Simulation summary

bare Ta(110), ordered monolayer of the carboxylic acid C13H10O2 (R-COOH → RCOO* + ½ H2, R = biphenyl-4-yl), 4.35 molecules per nm², 2 per cell; rev-vdW-DF2 (remark: not checked against measurements); φ (uncoated substrate): 4.98 eV
bare Cu(110), ordered monolayer of the phosphonic acid C18H39O3P (R-PO(OH)2 → RPO3H* + ½ H2, R = octadecyl), 3.72 molecules per nm², 1 per cell; rev-vdW-DF2 (remark: not checked against measurements); φ (uncoated substrate): 4.73 eV
bare Mo(110), ordered monolayer of the carboxylic acid C12H22O2 (R-COOH → RCOO* + ½ H2, R = undec-10-enyl), 3.58 molecules per nm², 1 per cell; BEEF-vdW on rev-vdW-DF2 geometries (remark: not checked against measurements); φ (uncoated substrate): 4.79 eV
bare Rh(111), ordered monolayer of the phosphonic acid C11H25O4P (R-PO(OH)2 → RPO3H* + ½ H2, R = 11-hydroxyundecyl), 3.22 molecules per nm², 1 per cell; optB88-vdW on rev-vdW-DF2 geometries (remark: not checked against measurements; noisy by about 0.05 eV); φ (uncoated substrate): 5.47 eV
unfunctionalized RuAl(110), ordered monolayer of the carboxylic acid C8H8O2 (R-COOH → RCOO* + ½ H2, R = benzyl), 3.19 molecules/nm², 2 per cell; rev-vdW-DF2 (remark: not checked against measurements; r2SCAN+rVV10's magnetism here may be an artefact); φ (uncoated substrate): 4.95 eV
unfunctionalized NiAl(110), ordered monolayer of the phosphonic acid C12H24F3O3P (R-PO(OH)2 → RPO3H* + ½ H2, R = 12,12,12-trifluorododecyl), 2.89 molecules/nm², 1 per cell; optB88-vdW on rev-vdW-DF2 geometries (remark: not checked against measurements; noisy by about 0.05 eV); φ (uncoated substrate): 4.90 eV
clean iridium (111) surface, ordered monolayer of the carboxylic acid C12H24O2 (R-COOH → RCOO* + ½ H2, R = undecyl), 3.93 molecules/nm², 1 per cell; r2SCAN+rVV10 on rev-vdW-DF2 geometries (remark: not checked against measurements); φ (uncoated substrate): 5.63 eV
bare RuO2(110), ordered monolayer of the thiol C8H18S (R-SH → RS* + H*, R = octyl, H* on a surface anion), 2.55 molecules per nm², 1 per cell; rev-vdW-DF2 (remark: not checked against measurements; r2SCAN+rVV10's magnetism here may be an artefact); φ (uncoated substrate): 5.70 eV
clean aluminum (111) surface, ordered monolayer of the phosphonic acid C18H39O3P (R-PO(OH)2 → RPO3H* + ½ H2, R = octadecyl), 4.84 molecules/nm², 1 per cell; BEEF-vdW on rev-vdW-DF2 geometries (remark: not checked against measurements); φ (uncoated substrate): 4.32 eV
bare tetragonal W2N(001), of the β-Mo2N type, ordered monolayer of the phosphonic acid C6H7O3P (R-PO(OH)2 → RPO3H* + ½ H2, R = phenyl), 3.64 molecules per nm², 2 per cell; optB88-vdW on rev-vdW-DF2 geometries (remark: not checked against measurements; noisy by about 0.05 eV); φ (uncoated substrate): 4.23 eV
bare Ni(111), ordered monolayer of the thiol C18H38S (R-SH → RS* + ½ H2, R = octadecyl), 5.5 molecules per nm², 2 per cell; optB88-vdW on rev-vdW-DF2 geometries (remark: not checked against measurements; noisy by about 0.05 eV); φ (uncoated substrate): 5.39 eV
bare Pd(111), ordered monolayer of the amine C12H27N (R-NH2 → RNH2*, R = dodecyl), 4.36 molecules per nm², 2 per cell; optB88-vdW on rev-vdW-DF2 geometries (remark: not checked against measurements; r2SCAN+rVV10's magnetism here may be an artefact; noisy by about 0.05 eV); φ (uncoated substrate): 5.58 eV